Calculated properties

- SiC (polytype 3C, space group F-43m, dopant B, C-site dopant occupancy 6.25%, concentration 3.0×10²¹ cm⁻³), non-SOC calculation, ordered array of neutral impurities, host at its undoped r2SCAN lattice constants: r²SCAN (remark: not checked against measurements) spectral weight kept by the unfolded band (at the Fermi surface) 57 %, share of the band on B (at the Fermi surface) 18 %, share of the band on the replaced atom before doping (at the Fermi surface) 4.5 %
- gallium-doped 4H-SiC (P6_3mc) containing 1.3×10²¹ cm⁻³ of substitutional Ga_Si (2.78% of that sublattice), periodic supercell, dopant charge state q = 0, h site next to 4 C, undoped r2SCAN cell parameters, site point group 3m, SOC not included: r²SCAN (remark: not checked against measurements; another form is close in energy, and other methods may prefer it) spectral weight kept by the unfolded band (at the Fermi surface) 68 %, share of the band on Ga (at the Fermi surface) 7.2 %, share of the band on the replaced atom before doping (at the Fermi surface) 0.7 %
- 2H-MoTe2 (P63/mmc) with As on 2.08% of the Te sites (5.4×10²⁰ cm⁻³), bulk layered crystal, periodic array of neutral dopants, at the undoped r2SCAN+rVV10 lattice, no spin-orbit coupling: r2SCAN on r2SCAN+rVV10 geometries (remark: not checked against measurements) spectral weight kept by the unfolded band (at the Fermi surface) 52 %, share of the band on As (at the Fermi surface) 7.7 %, share of the band on the replaced atom before doping (at the Fermi surface) 0.6 %
- GaAs (F-43m) with Sn on 3.7% of the Ga sites (8.1×10²⁰ cm⁻³), periodic array of neutral dopants, at the undoped r2SCAN lattice, no spin-orbit coupling: TASK on r2SCAN geometries (remark: not checked against measurements) spectral weight kept by the unfolded band (at the Fermi surface) 64 %, share of the band on Sn (at the Fermi surface) 15 %, share of the band on the replaced atom before doping (at the Fermi surface) 2.3 %
- aluminum-doped 4H-SiC (P6_3mc) containing 3.0×10²¹ cm⁻³ of substitutional Al_Si (6.25% of that sublattice), periodic supercell, dopant charge state q = 0, h site next to 4 C, undoped r2SCAN cell parameters, site point group 3m, SOC not included: LAK on r2SCAN geometries (remark: not checked against measurements; another form is close in energy, and other methods may prefer it) spectral weight kept by the unfolded band (at the Fermi surface) 66 %, share of the band on Al (at the Fermi surface) 7.6 %, share of the band on the replaced atom before doping (at the Fermi surface) 1.8 %
- 3C-SiC (F-43m) with Te on 6.25% of the C sites (3.0×10²¹ cm⁻³), periodic array of neutral dopants, at the undoped r2SCAN lattice, no spin-orbit coupling: r²SCAN (remark: not checked against measurements) spectral weight kept by the unfolded band (at the Fermi surface) 68 %, share of the band on Te (at the Fermi surface) 7.6 %, share of the band on the replaced atom before doping (at the Fermi surface) 1.3 %
- hexagonal ZnO (P63mc) with Sb substituting for 6.25% of the Zn atoms (2.6×10²¹ cm⁻³), periodic array of neutral dopants, at the undoped r2SCAN lattice, site symmetry 1, no spin-orbit coupling: LAK on r2SCAN geometries (remark: not checked against measurements; another form is close in energy, and other methods may prefer it) spectral weight kept by the unfolded band (at the Fermi surface) 66 %, share of the band on Sb (at the Fermi surface) 12 %, share of the band on the replaced atom before doping (at the Fermi surface) 2.7 %